Simulation summary

[SevenNet-0 (machine-learned potential)] hcp aluminum in #194: B_0 = 77 GPa; vs expt.: Al (fcc, Fm-3m): bulk modulus 76 GPa (298 K, from elastic constants)
[MACE-MPA-0 (machine-learned potential)] monoclinic Nb₃WIr₄Si₄ in #6: B_0 = 271 GPa
[GGA-PBEsol] trigonal lanthanum yttrium sulfide in #156: B_0 = 66 GPa
[PET-MAD-S 1.6 (machine-learned potential)] trigonal In₂GaAs₃ in #156: B_0 = 57 GPa
[EAM (force field)] CoNiCu2 in Imm2: B_0 = 133 GPa
[MACE-MPA-0 (machine-learned potential)] tetragonal Ba₃Zr₂TiO₉ in #123: B_0 = 154 GPa
[MACE-MPA-0 (machine-learned potential)] tetragonal K₂Ca₂AsSb in #99: B_0 = 25 GPa
[GGA-PBEsol] orthorhombic InAlNSb in #25: B_0 = 77 GPa
[GGA-PBE] L12 CoPd₃, using the Pd₃Ir cell parameters: B_0 = 138 GPa
[PET-OMat-S (machine-learned potential)] Hg3Mg3SeTe5 in P3m1: B_0 = 35 GPa
[GGA-PBEsol] tetragonal In₂AsSb in #115: B_0 = 48 GPa
[r²SCAN] AlN in F-43m: B_0 = 213 GPa; vs expt.: AlN (P63mc): bulk modulus 201 GPa
[GGA-PBEsol] cubic yttrium fluoride in #221: B_0 = 78 GPa
[SevenNet-0 (machine-learned potential)] monoclinic Ga₃AlSb₂As₂ in #8: B_0 = 47 GPa
[SevenNet-l3i5 (machine-learned potential)] Ba2PbTiO6 in Fm-3m: B_0 = 137 GPa
[GGA-PBEsol] orthorhombic In₅P₂As₂Sb in #44: B_0 = 56 GPa
[PET-OMAD-S (machine-learned potential)] cubic thallium chloride in #221: B_0 = 29 GPa; vs expt.: bulk modulus 23.56 GPa (cubic)
[GGA-PBEsol] tetragonal SnSi₄Ge₅ in #82: B_0 = 75 GPa
[GGA-PBEsol] hexagonal Ti₃Co₃GeSi₂ in #189: B_0 = 196 GPa
[SevenNet-0 (machine-learned potential)] monoclinic ScInN₂ in #5: B_0 = 173 GPa
[PET-MAD-S 1.6 (machine-learned potential)] rhombohedral In₅PAs₄ in #160: B_0 = 57 GPa
[MACE-MPA-0 (machine-learned potential)] YAl3O6 in R3: B_0 = 184 GPa
[PET-OMat-S (machine-learned potential)] cubic iron in #225: B_0 = 108 GPa; vs expt.: Fe (Im-3m): bulk modulus 160 GPa (approximate value)
[GFN1-xTB (tight binding)] monoclinic In₂Ga₃AlN₆ in #8: B_0 = 90 GPa